First-principles data

* Sc$_{3}$In$_{3}$Al$_{2}$N$_{8}$ [P3m1], Co atom occupying an Al lattice site (Co$_\text{Al}$) (site 2 of 2), on 1 of 4 sublattice sites: r2SCAN+rVV10 (remark: doubtful: the run may have ended in a false, metastable or unconverged electronic or spin state) energy of substitution 4.53 eV
* Cs$_{2}$Na$_{3}$LiAs$_{2}$ [Pm], Mg atom occupying a Na lattice site (Mg$_\text{Na}$) (next to 3 As, 1 Li and 2 Na), on 1 of 12 sublattice sites: r2SCAN lattice constant a 7.018 angstrom, b 4.995 angstrom, c-axis lattice parameter 7.457 angstrom, average distance from the impurity site to the 6 nearest atoms 2.830 angstrom, ΔV$_{atom}$/V$_{atom}$ 1.175 %